Simulation summary

When C2H8N4O3 in P21/c (at a pressure of 1.5 GPa) is calculated with TASK, the theoretical smallest direct gap is 6.688 eV.
When HfTi2GeO8 in Cmmm (with the lattice vectors of HfSn2GeO8) is calculated with WC, the theoretical smallest direct gap is 1.605 eV.
When SrHfN2O8 in P-3 is calculated with rMGGAC, the theoretical smallest direct gap is 4.733 eV.
We ran WC on ScAl3N4 in P-43m and found that its theoretical smallest direct gap is 3.623 eV.
We ran HSE06+D3(BJ) on CsAs4N3O6 in P6/mmm and found that its theoretical smallest direct gap is 4.498 eV, its hole mass (harmonic mean over directions) is 2.072 m_e and its median energy of the optical transitions is 8.961 eV.
When CsNa2Bi in Pmmn (on the lattice of RbNa2Bi) is calculated with HSE06 hybrid DFT, the theoretical smallest direct gap is 0.667 eV.
We ran optPBE-vdW on AlNbO4 in P21212 (+1% biaxial strain in the (100) plane) and found that its theoretical smallest direct gap is 2.554 eV.
We ran DD-RSH-CAM on SrCaMg4O6 in C2/m (ε_biax = +1% in the (001) plane) and found that its theoretical smallest direct gap is 6.455 eV.